DFT results

When In<sub>2</sub>SnGeGa<sub>2</sub>Se<sub>6</sub> (Amm2, orthorhombic) is calculated with DFT (PBEsol), the density of states within about 0.4 eV of the Fermi level is 0.362 states/eV per atom.

When HfTiTa<sub>2</sub>Si<sub>8</sub> (P2, monoclinic) is calculated with rSCAN, the density of states within about 0.4 eV of the Fermi level is 0.257 states/eV per atom.

When Cu<sub>2</sub>SnTe<sub>3</sub> (Cmc2<sub>1</sub>, orthorhombic) is calculated with r2SCAN meta-GGA, the density of states within about 0.4 eV of the Fermi level is 0.242 states/eV per atom.

When SnTi<sub>3</sub>S<sub>8</sub> (R-3m, rhombohedral) is calculated with vdW-DF3-opt1, the density of states within about 0.4 eV of the Fermi level is 0.194 states/eV per atom.

We ran DFT-LDA on Mo<sub>2</sub>AsN (Pmm2, orthorhombic) and found that its density of states within about 0.4 eV of the Fermi level is 0.620 states/eV per atom.

We ran DFT (PBEsol) on Mn3Pt (P-4m2) (+4.5% biaxial strain in the (100) plane) and found that its density of states within about 0.4 eV of the Fermi level is 0.961 states/eV per atom, its largest spin moment on one atom is 2.988 μB, its energy relative to the unstrained cell is 18.87 meV/atom and its mean in-plane stress, positive in tension is 4.920 GPa. In experiments on unstrained Mn3Pt (phase not stated), the ordered moment is 3 μB (for Mn, triangular structure, neutron diffraction).

We ran rVV10 on V2SSe3 (Pmm2) (on the lattice of Mo2SSe3) and found that its density of states within about 0.4 eV of the Fermi level is 0.399 states/eV per atom, its spin polarisation near the Fermi level is -23.10 % and its largest spin moment on one atom is 0.927 μB.

We ran AM05 on Pd<sub>7</sub>AuIn<sub>4</sub> (P-6m2, hexagonal) (keeping the Ni<sub>7</sub>AuIn<sub>4</sub> lattice) and found that its density of states within about 0.4 eV of the Fermi level is 0.321 states/eV per atom.

When YNiAl<sub>3</sub> (Pnma, orthorhombic) ([010] axis strained uniaxially by +1.5%) is calculated with DFT (PBEsol), the density of states within about 0.4 eV of the Fermi level is 0.450 states/eV per atom, the energy relative to the unstrained cell is 1.923 meV/atom and the uniaxial stress, positive in tension is 2.390 GPa.

We ran HSE06 hybrid DFT on MnV<sub>5</sub>B<sub>8</sub> (C2, monoclinic) (-0.5% biaxial strain parallel to (100)) and found that its density of states within about 0.4 eV of the Fermi level is 0.238 states/eV per atom, its spin polarisation near the Fermi level is -0.06 % and its largest spin moment on one atom is 2.986 μB.

When W<sub>2</sub>MoReSe<sub>8</sub> (Imm2, orthorhombic) (+3% biaxial strain parallel to (010)) is calculated with GFN1-xTB (tight binding) (remark: doubtful: it relaxed to a cell whose proportions differ from the given one's by over 8%), the density of states within about 0.4 eV of the Fermi level is 0.250 states/eV per atom, the energy relative to the unstrained cell is 14.86 meV/atom and the mean in-plane stress, positive in tension is 4.202 GPa.

When Co<sub>4</sub>Ga (I4/m, tetragonal) (magnetic moments reversed on every other (001) plane) is calculated with DFT-LDA, the density of states within about 0.4 eV of the Fermi level is 1.710 states/eV per atom and the largest spin moment on one atom is 0.000 μB.

When URe2 (Cmcm) is calculated with HSE06 hybrid DFT, the density of states within about 0.4 eV of the Fermi level is 0.956 states/eV per atom.

We ran r2SCAN meta-GGA on TiCoNiAl (F-43m, cubic) and found that its density of states within about 0.4 eV of the Fermi level is 0.360 states/eV per atom and its spin polarisation near the Fermi level is 28.47 %.

We ran DFT-LDA on AgCrF<sub>5</sub> (Immm, orthorhombic) (non-spin-polarized) (remark: doubtful: the average over energy may be far from the value at the Fermi level itself, and can even change the other way) and found that its density of states within about 0.4 eV of the Fermi level is 1.018 states/eV per atom.

We ran PBEsol+SOC on TaNbCo<sub>4</sub> (P-3m1, trigonal) and found that its density of states within about 0.4 eV of the Fermi level is 1.519 states/eV per atom, its largest spin moment on one atom is 0.966 μB and its largest orbital moment on one atom, in size is 0.078 μB.